With N12, we obtain for neutral antisite magnesium on the copper sublattice (MgCu) in haydeeite (MgH6Cu3O6Cl2) (36-atom cell) a net spin moment of the cell of 4.999 μB and a largest spin moment on one atom of 0.580 μB.
Calculations on a tellurium atom occupying a silicon lattice site (TeSi) in hexagonal chromium disilicide (1 in 18) with PBEsol yield a net spin moment of the cell of 1.921 μB and a largest spin moment on one atom of 0.326 μB.
With mTASK, we obtain for a copper atom occupying a calcium lattice site (CuCa) in ilmenite-type calcium stannate (1 in 8) a net spin moment of the cell of 1 μB and a largest spin moment on one atom of 0.660 μB.
Calculations on a bromine atom occupying a tellurium lattice site (BrTe) in Ge1 Li2 Mg1 Te4 (I-4, No. 82) (1 in 16) with r2SCAN yield a net spin moment of the cell of 1 μB and a largest spin moment on one atom of 0.253 μB.
Calculations on a strontium atom occupying a lanthanum lattice site (SrLa) in B2 La1 O6 Sc1 (R-3, No. 148) (1 in 4) with r2SCAN yield a net spin moment of the cell of 0.996 μB and a largest spin moment on one atom of 0.058 μB.
With HSE06, we obtain for a bismuth atom occupying a tellurium lattice site (BiTe) (site 3 of 6) in MgCd2Te3 (magnesium cadmium telluride) (P3m1, No. 156) (1 in 18) (remark: doubtful) a net spin moment of the cell of 0.000 μB and a largest spin moment on one atom of 0.000 μB.
With PBEsol, we obtain for a selenium atom occupying an aluminum lattice site (SeAl) in Sr2AlNbO6 (strontium aluminum niobate) (Fm-3m, No. 225) (1 in 4) (remark: doubtful) a net spin moment of the cell of 0.332 μB and a largest spin moment on one atom of 0.065 μB.
Calculations on a tin atom occupying a phosphorus lattice site (SnP) in Ba1 O8 P2 Th1 (C2/c, No. 15) (1 in 8) with PBEsol yield a net spin moment of the cell of 1 μB and a largest spin moment on one atom of 0.536 μB.
With LDA, we obtain for an indium atom occupying a germanium lattice site (InGe) in KGeH3 (potassium germyl) (P21/m, No. 11) (1 in 6) a net spin moment of the cell of 1 μB and a largest spin moment on one atom of 0.690 μB.
Calculations on Re substituting for Si (site 1 of 2) in SiO2 (Ibam) (1 in 12) with PBEsol yield a net spin moment of the cell of 1 μB.
Calculations on Lu substituting for Ta in Ta2VO6 (P42/mnm) (1 in 8) with PBEsol (remark: not the ground state) yield a net spin moment of the cell of 10 μB and a largest spin moment on one atom of 1.757 μB.
With HSE06, we obtain for S substituting for Sb in SrMn2Sb2 (P-3m1) (1 in 12) (remark: doubtful) a net spin moment of the cell of 0.500 μB and a largest spin moment on one atom of 4.409 μB.
Calculations on a neutral fluorine self-interstitial (F_i) in LiSrCrF6 (lithium strontium chromium fluoride) (P312, No. 149) (27-atom cell) with r2SCAN yield a net spin moment of the cell of 8.001 μB and a largest spin moment on one atom of 2.846 μB.
Calculations on an oxygen atom occupying a nitrogen lattice site (ON) (site 2 of 2) in MgCN2 (magnesium cyanamide) (Pnma, No. 62) (1 in 16) with r2SCAN+rVV10 yield a net spin moment of the cell of 1 μB and a largest spin moment on one atom of 0.216 μB.
Calculations on a sulfur atom occupying an oxygen lattice site (S_O) (site 1 of 2) in Ca5VO6 (calcium vanadium oxide) (C2/m, No. 12) (1 in 24) with BEEF-vdW (remark: not the ground state) yield a net spin moment of the cell of 12 μB and a largest spin moment on one atom of 2.548 μB.
With r2SCAN+D3(BJ), we obtain for a neutral missing cadmium atom (VCd) (site 4 of 4) in Cd4 S7 Te1 Zn4 (Pm, No. 6) (32-atom cell) (remark: doubtful: the moment doesn't fit the electron count, so bands are partly filled on this k-mesh) a net spin moment of the cell of 1.329 μB and a largest spin moment on one atom of 0.204 μB.
With rMS-RPBEl, we obtain for a cadmium atom occupying a titanium lattice site (CdTi) in rhombohedral barium titanate (1 in 7) a net spin moment of the cell of 2 μB and a largest spin moment on one atom of 0.135 μB.
Calculations on a neutral missing lithium atom (VLi) (4-fold site) in Li2SO4 (lithium sulfate) (Cmcm, No. 63) (42-atom cell) with PBEsol (remark: doubtful) yield a net spin moment of the cell of 0.252 μB and a largest spin moment on one atom of 0.019 μB.
Calculations on a neutral chlorine self-interstitial (Cl_i) in CsFeCl4 (cesium tetrachloroferrate(III)) (Pnma, No. 62) (24-atom cell) with r2SCAN+rVV10 yield a net spin moment of the cell of 19 μB and a largest spin moment on one atom of 3.891 μB.
Calculations on an antimony atom occupying a mercury lattice site (SbHg) in MgHgZnS3 (magnesium mercury zinc sulfide) (C2, No. 5) (1 in 5) with r2SCAN yield a net spin moment of the cell of 0.999 μB and a largest spin moment on one atom of 0.300 μB.
With N12, we obtain for a neutral oxygen self-interstitial (O_i) in Ba2ScFeO6 (barium scandium iron oxide) (Fm-3m, No. 225) (40-atom cell) (remark: not the ground state) a net spin moment of the cell of 12 μB and a largest spin moment on one atom of 2.084 μB.
With r2SCAN+D3(BJ)-ATM, we obtain for Ti substituting for In in CuInTe2 (I-42d) (1 in 10) a net spin moment of the cell of 1 μB and a largest spin moment on one atom of 0.965 μB.
Calculations on a hafnium atom occupying a titanium lattice site (HfTi) in TiCo2Al2 intermetallic (I4/mmm, No. 139) (1 in 5) with PBEsol yield a net spin moment of the cell of 12.86 μB and a largest spin moment on one atom of 1.334 μB.
Calculations on Au substituting for Ni in NiWO4 (P2/c) (1 in 4) with r2SCAN (remark: not the ground state) yield a net spin moment of the cell of 7 μB and a largest spin moment on one atom of 1.689 μB.